ScCo4Ni (F-43m) / r2SCAN / net moment 1.14 μB/atom
orthorhombic RbMnO₂ (Pnma, #62) / r2SCAN / energy of formation -1.85 eV/atom
tetragonal EuGd₂Se₄ (I4̄2d, #122) / PBE / density 7.40 g/cm³ / energy above competing phases -4 meV/atom / cohesive energy 4.77 eV/atom
rhombohedral CrIrF₆ (R3̄, #148) / r2SCAN+U / density 6.29 g/cm³ / energy above competing phases 10 meV/atom
triclinic CoO(OH)·H₂O (P1, #1), spin-restricted / r2SCAN+rVV10 / energy of formation -1.15 eV/atom; vs experiment: Co(OH)3 (phase not stated): formation enthalpy = -177 kcal/mol (298 K)
hexagonal La₃Y₄Ni₃ (P6₃mc, #186) / PBEsol / density 6.25 g/cm³ / states at Fermi level 1.24 per eV per atom
HoIr2Si2 (I4/mmm) / PBEsol, harmonic / lowest optical phonon at Γ (negative if imaginary) by PBEsol 99 cm⁻¹ / highest phonon at Γ without the LO shift by PBEsol 509 cm⁻¹ / lowest phonon among the waves that double the cell (negative if imaginary) by PBEsol 74 cm⁻¹ / most imaginary phonon (negative, or 0 if there is none) by PBEsol 0 cm⁻¹ / top of the phonon spectrum by PBEsol 509 cm⁻¹ / mean phonon frequency by PBEsol 222 cm⁻¹
hexagonal MnRu (P6₃/mmc, #194) / PBE / volume 13.0 Å³/atom